Computed values

1. rhombohedral gallium monophosphide in R-3m, neutral P vacancy defect (Vac_P), 28-site supercell: LDA (remark: doubtful) net spin moment of the cell 0.000 μB, largest spin moment on one atom 0.000 μB
2. trigonal ordered Ga0.5Al0.5N in P3m1, (11-20) surface, 9.4 Å slab: SevenNet-l3i5 (machine-learned potential) surface energy 1.92 J/m2